Relaxed structures from a DFT study of these cases:
- a bilayer of MoSSe (Se-Mo-S from the bottom) on MoSSe (S-Mo-Se from the bottom) in AbA BcB stacking; under a vertical pressure of 4 GPa, sites lettered from the bottom, anions in capitals
- a bilayer of MoSSe (Se-Mo-S from the bottom) on MoSSe (S-Mo-Se from the bottom) midway between AbA BcB and AbA CaC stacking; under a vertical pressure of 4 GPa, sites lettered from the bottom, anions in capitals
- a bilayer of MoSSe (Se-Mo-S from the bottom) on MoSSe (S-Mo-Se from the bottom) in AbA AbA stacking; under a vertical pressure of 4 GPa, sites lettered from the bottom, anions in capitals
- a bilayer of MoSSe (Se-Mo-S from the bottom) on MoSSe (S-Mo-Se from the bottom) sliding from AbA BcB to AbA CaC stacking; under a vertical pressure of 4 GPa, sites lettered from the bottom, anions in capitals
- a bilayer of MoSSe (Se-Mo-S from the bottom) on MoSSe (S-Mo-Se from the bottom) with its upper layer shifted 1/6 of the cell's long diagonal from AbA AbA stacking; under a vertical pressure of 4 GPa, sites lettered from the bottom, anions in capitals
- a bilayer of MoSSe (Se-Mo-S from the bottom) on MoSSe (S-Mo-Se from the bottom) with its upper layer shifted 5/12 of the cell's long diagonal from AbA AbA stacking; under a vertical pressure of 4 GPa, sites lettered from the bottom, anions in capitals

They can include metastable forms, forms that only their symmetry keeps from distorting, and reference structures, such as a clean host or a free molecule. Many lattices were held, and may come from another functional.

A free-standing sheet (2 Mo, 2 S and 2 Se atoms), relaxed in r2SCAN+rVV10 under a vertical pressure of 4 GPa:
6
Lattice="2.802 -1.6178 0 2.802 1.6178 0 0 0 24" pbc="T T F"
S 0 0 7.061
Mo 1.868 0 8.574
Se 0 0 10.26
Se 0 0 13.74
Mo 1.868 0 15.426
S 0 0 16.939

A free-standing sheet (2 Mo, 2 S and 2 Se atoms), relaxed in r2SCAN+rVV10 with the layers' lateral shift held under a vertical pressure of 4 GPa:
6
Lattice="2.802 -1.6178 0 2.802 1.6178 0 0 0 24" pbc="T T F"
S 0.007 0 7.177
Mo 1.869 0 8.691
Se 5.596 0 10.376
Se 0.942 0 13.624
Mo 2.801 0 15.309
S 0.927 0 16.823

A free-standing sheet (2 Mo, 2 S and 2 Se atoms), relaxed in r2SCAN+rVV10 under a vertical pressure of 4 GPa:
6
Lattice="2.802 -1.6178 0 2.802 1.6178 0 0 0 24" pbc="T T F"
S 0 0 7.329
Mo 1.868 0 8.842
Se 0 0 10.528
Se 1.868 0 13.473
Mo 3.736 0 15.156
S 1.868 0 16.671

A free-standing sheet (2 Mo, 2 S and 2 Se atoms), relaxed in r2SCAN+rVV10 with the layers' lateral shift held under a vertical pressure of 4 GPa:
6
Lattice="2.802 -1.6178 0 2.802 1.6178 0 0 0 24" pbc="T T F"
S 5.601 0 7.303
Mo 1.868 0 8.817
Se 0.003 0 10.502
Se 2.332 0 13.499
Mo 4.204 0 15.183
S 2.337 0 16.697

A free-standing sheet (2 Mo, 2 S and 2 Se atoms), relaxed in r2SCAN+rVV10 with the layers' lateral shift held under a vertical pressure of 4 GPa:
6
Lattice="2.802 -1.6178 0 2.802 1.6178 0 0 0 24" pbc="T T F"
S -0.001 0 7.282
Mo 1.868 0 8.795
Se 0 0 10.48
Se 2.802 0 13.52
Mo 4.67 0 15.205
S 2.802 0 16.718

A free-standing sheet (2 Mo, 2 S and 2 Se atoms), relaxed in rev-vdW-DF2 under a vertical pressure of 4 GPa:
6
Lattice="2.7953 -1.6139 0 2.7953 1.6139 0 0 0 24" pbc="T T F"
S 0 0 7.056
Mo 1.864 0 8.581
Se 0 0 10.285
Se 0 0 13.715
Mo 1.864 0 15.419
S 0 0 16.944

A free-standing sheet (2 Mo, 2 S and 2 Se atoms), relaxed in rev-vdW-DF2 with the layers' lateral shift held under a vertical pressure of 4 GPa:
6
Lattice="2.7953 -1.6139 0 2.7953 1.6139 0 0 0 24" pbc="T T F"
S 0.008 0 7.174
Mo 1.865 0 8.699
Se 5.582 0 10.403
Se 0.94 0 13.597
Mo 2.794 0 15.301
S 0.925 0 16.826

A free-standing sheet (2 Mo, 2 S and 2 Se atoms), relaxed in rev-vdW-DF2 under a vertical pressure of 4 GPa:
6
Lattice="2.7953 -1.6139 0 2.7953 1.6139 0 0 0 24" pbc="T T F"
S 0 0 7.339
Mo 1.864 0 8.862
Se 0 0 10.567
Se 1.864 0 13.435
Mo 3.727 0 15.136
S 1.864 0 16.662

A free-standing sheet (2 Mo, 2 S and 2 Se atoms), relaxed in rev-vdW-DF2 with the layers' lateral shift held under a vertical pressure of 4 GPa:
6
Lattice="2.7953 -1.6139 0 2.7953 1.6139 0 0 0 24" pbc="T T F"
S 5.587 0 7.309
Mo 1.863 0 8.833
Se 0.004 0 10.537
Se 2.327 0 13.464
Mo 4.194 0 15.166
S 2.332 0 16.691

A free-standing sheet (2 Mo, 2 S and 2 Se atoms), relaxed in rev-vdW-DF2 with the layers' lateral shift held under a vertical pressure of 4 GPa:
6
Lattice="2.7953 -1.6139 0 2.7953 1.6139 0 0 0 24" pbc="T T F"
S 5.59 0 7.286
Mo 1.864 0 8.81
Se 0.001 0 10.513
Se 2.796 0 13.487
Mo 4.659 0 15.19
S 2.795 0 16.714

A free-standing sheet (2 Mo, 2 S and 2 Se atoms), relaxed in optB86b-vdW under a vertical pressure of 4 GPa:
6
Lattice="2.7932 -1.6127 0 2.7932 1.6127 0 0 0 24" pbc="T T F"
S 0 0 7.054
Mo 1.862 0 8.579
Se 0 0 10.283
Se 0 0 13.717
Mo 1.862 0 15.421
S 0 0 16.946

A free-standing sheet (2 Mo, 2 S and 2 Se atoms), relaxed in optB86b-vdW with the layers' lateral shift held under a vertical pressure of 4 GPa:
6
Lattice="2.7932 -1.6127 0 2.7932 1.6127 0 0 0 24" pbc="T T F"
S 0.007 0 7.171
Mo 1.863 0 8.696
Se 5.578 0 10.4
Se 0.939 0 13.6
Mo 2.792 0 15.304
S 0.924 0 16.829

A free-standing sheet (2 Mo, 2 S and 2 Se atoms), relaxed in optB86b-vdW under a vertical pressure of 4 GPa:
6
Lattice="2.7932 -1.6127 0 2.7932 1.6127 0 0 0 24" pbc="T T F"
S 0 0 7.334
Mo 1.862 0 8.858
Se 0 0 10.563
Se 1.862 0 13.438
Mo 3.724 0 15.14
S 1.862 0 16.666

A free-standing sheet (2 Mo, 2 S and 2 Se atoms), relaxed in optB86b-vdW with the layers' lateral shift held under a vertical pressure of 4 GPa:
6
Lattice="2.7932 -1.6127 0 2.7932 1.6127 0 0 0 24" pbc="T T F"
S 5.583 0 7.305
Mo 1.862 0 8.829
Se 0.004 0 10.534
Se 2.325 0 13.467
Mo 4.19 0 15.169
S 2.33 0 16.695

A free-standing sheet (2 Mo, 2 S and 2 Se atoms), relaxed in optB86b-vdW with the layers' lateral shift held under a vertical pressure of 4 GPa:
6
Lattice="2.7932 -1.6127 0 2.7932 1.6127 0 0 0 24" pbc="T T F"
S 5.586 0 7.281
Mo 1.862 0 8.807
Se 0.001 0 10.51
Se 2.794 0 13.49
Mo 4.655 0 15.193
S 2.792 0 16.719

A free-standing sheet (2 Mo, 2 S and 2 Se atoms), relaxed in LDA under a vertical pressure of 4 GPa:
6
Lattice="2.7553 -1.5908 0 2.7553 1.5908 0 0 0 24" pbc="T T F"
S 0 0 7.1
Mo 1.837 0 8.611
Se 0 0 10.3
Se 0 0 13.7
Mo 1.837 0 15.389
S 0 0 16.9

A free-standing sheet (2 Mo, 2 S and 2 Se atoms), relaxed in LDA with the layers' lateral shift held under a vertical pressure of 4 GPa:
6
Lattice="2.7553 -1.5908 0 2.7553 1.5908 0 0 0 24" pbc="T T F"
S 0.007 0 7.226
Mo 1.838 0 8.737
Se 5.503 0 10.426
Se 0.926 0 13.574
Mo 2.754 0 15.263
S 0.912 0 16.774

A free-standing sheet (2 Mo, 2 S and 2 Se atoms), relaxed in LDA under a vertical pressure of 4 GPa:
6
Lattice="2.7553 -1.5908 0 2.7553 1.5908 0 0 0 24" pbc="T T F"
S 0 0 7.409
Mo 1.837 0 8.919
Se 0 0 10.609
Se 1.837 0 13.392
Mo 3.674 0 15.079
S 1.837 0 16.591

A free-standing sheet (2 Mo, 2 S and 2 Se atoms), relaxed in LDA with the layers' lateral shift held under a vertical pressure of 4 GPa:
6
Lattice="2.7553 -1.5908 0 2.7553 1.5908 0 0 0 24" pbc="T T F"
S 5.507 0 7.376
Mo 1.837 0 8.887
Se 0.004 0 10.576
Se 2.293 0 13.425
Mo 4.133 0 15.112
S 2.298 0 16.624

A free-standing sheet (2 Mo, 2 S and 2 Se atoms), relaxed in LDA with the layers' lateral shift held under a vertical pressure of 4 GPa:
6
Lattice="2.7553 -1.5908 0 2.7553 1.5908 0 0 0 24" pbc="T T F"
S 5.51 0 7.35
Mo 1.837 0 8.861
Se 0.001 0 10.549
Se 2.756 0 13.451
Mo 4.592 0 15.139
S 2.754 0 16.65

A free-standing sheet (2 Mo, 2 S and 2 Se atoms), relaxed in r2SCAN+rVV10 with the layers' lateral shift held under a vertical pressure of 4 GPa:
6
Lattice="2.802 -1.6178 0 2.802 1.6178 0 0 0 24" pbc="T T F"
S 2.802 1.611 7.237
Mo 1.868 -0.001 8.751
Se 2.802 -1.61 10.436
Se 2.802 0.396 13.564
Mo 4.67 0.406 15.249
S 2.802 0.411 16.763
